Computed values

compound	case	functional	remark	isotropic component of the germanium-73 hyperfine tensor [MHz]	⁷³Ge dipolar hyperfine constant T (A∥ = a_iso + 2T) [MHz]
α-germanium	Ti_i center, at the measured lattice, charge +1, spin 3/2, about Td symmetry, nucleus: Ge with 4 Ge at 2.44 to 2.45 Å, 4.71 Å from the atom with the most spin, mean of 12 alike	r²SCAN on HSE06 geometries	the isotropic part lacks core polarization	-0.81	0.04
rutile germanium(IV) oxide	Pd_Ge center, charge -1, spin 1/2, about C2h symmetry, nucleus: Ge with 6 O at 1.87 to 1.92 Å, 3.42 Å from the atom with the most spin, mean of 2 alike	DFT-HSE06	the isotropic part lacks core polarization	-1.42	-0.08
zinc-blende Si0.5Ge0.5	(B_Si + F_i) complex, an ordered alloy, charge -1, spin 1/2, about C3v symmetry, nucleus: Ge with 1 F at 2.20 Å and 3 Si at 2.36 Å, with the most spin	PBEsol on HSE06 geometries	this charge is never the stable one; probably depends on the cell's size; the isotropic part lacks core polarization	-46.6	-10.2